Pb₄CuSe₄Br [P3m1], wavelength: 248 by HSE → refractive index n at 248 nm from the HSE06 band structure 1.42, birefringence Δn (λ = 248 nm, HSE06 bands) 0.056
AgBiS₂ [R3̄m], wavelength: 248 by HSE → refractive index n at 248 nm from the HSE06 band structure 1.51, birefringence Δn (λ = 248 nm, HSE06 bands) 0.183